Calculated properties

1. aqueous reaction Si(OH)3(N(CH3)(SiH3)) + H3PO4 → SiH3(NHCH3) + Si(OH)3(OP(O)(OH)2), 1 molar in pure water, molecules treated as undissociated, explicit solvent omitted: ωB97M-V/C-PCM//B3LYP-D4 (remark: checked against only a few measurements) Gibbs energy of reaction at 25 °C -41.7 kJ/mol
2. HF + Cd(OH)(TeH)(H₂O)₂ → CdF(OH)(H₂O)₂ + TeH₂ (in water), 1 molar in pure water, molecules treated as undissociated, explicit solvent omitted: LC-ωPBE-D3(BJ)/SMD//B3LYP-D4 (remark: checked against only a few measurements; the continuum hydrates HF too weakly) Gibbs energy of reaction at 25 °C 51.8 kJ/mol
3. SiF₃(SiH₂CH₃) + H₂O₂ → SiF₃(OSiH₂CH₃) + H₂O (in water), 1 molar in pure water, molecules treated as undissociated, explicit solvent omitted: ωB97M-V/C-PCM//B3LYP-D4 (remark: checked against only a few measurements) Gibbs energy of reaction at 25 °C -548.1 kJ/mol
4. aqueous-phase process Si(CH₃)₃(NHSiF₃) + H₃PO₄ → Si(CH₃)₃(NH₂) + SiF₃(OP(O)(OH)₂), 1 molar in pure water, molecules treated as undissociated, explicit solvent omitted: ωB97M-V/C-PCM//B3LYP-D4 (remark: checked against only a few measurements) Gibbs energy of reaction at 25 °C -0.8 kJ/mol